Calculated properties

formula & symmetry & system & theory & DOS within ~0.4 eV of EF [states/eV per atom] \\
\hline
Sc6N5 & C2/m & neutral N vacancy (site 1 of 3), 33-atom cell & DFT-PBEsol & 0.293 \\
thallium indium gallium carbide (TlIn3Ga4C6) & Pm & - & DFT (r2SCAN) & 0.059 \\